Simulation summary

BiIrSc4 [P21/m, #11]
functional: r²SCAN
plasma frequency: 1.86 eV
rms Fermi velocity: 2.00 ×10⁵ m/s
resistivity times mean free path: 30.7 ×10⁻¹⁶ Ω m²
lowest plasma frequency: 1.38 eV
highest plasma frequency: 2.08 eV
resistivity times mean free path along best axis: 24.0 ×10⁻¹⁶ Ω m²

GaY6Sb2 [P-62m, #189]
functional: r2SCAN+rVV10
magnetisation: 0.28 T
spin polarisation at Fermi level: -58 %

Bi2WTi4 [I4/mcm, #140]
functional: r²SCAN
remark: metallic, and in good metals electrons carry most of the heat
bulk over shear modulus: 1.64
longitudinal sound speed: 3.95 km/s
transverse sound speed: 2.29 km/s
mean sound speed: 2.54 km/s
Debye temperature: 274 K
minimum lattice thermal conductivity: 0.62 W/(m K)

NiLaC [P42/mmc, #131]
functional: r²SCAN
mean interband ε2 from 800 to 2500 nm: 20

La4InTe2Se [P2/m]
functional: r2SCAN+rVV10
absorption of a small sphere in water (400 to 700 nm): 22 μm²/μm³
absorption of a small sphere in water (700 to 1350 nm): 11 μm²/μm³

Bi2SnPd8 [C2/m, #12]
functional: r²SCAN
reflectance (450 nm): 55 %
reflectance (550 nm): 59 %
reflectance (633 nm): 62 %
reflectance (650 nm): 62 %

Pb3Na6P4S16 [R3m, #160]
functional: r²SCAN
field gradient Vzz (Na): -0.73 ×10²¹ V/m²
field gradient's asymmetry (Na): 0.49
quadrupole coupling size (Na): 1.83 MHz
highest NQR line (Na): 0.953 MHz
field gradient Vzz (Pb): -10.9 ×10²¹ V/m²
field gradient's asymmetry (Pb): 0.35

AgLa3GeSe7 [P63, #173]
functional: r2SCAN+rVV10
field gradient Vzz (Ge): -2.00 ×10²¹ V/m²
field gradient's asymmetry (Ge): 0.00
quadrupole coupling size (Ge): 9.46 MHz
highest NQR line (Ge): 1.58 MHz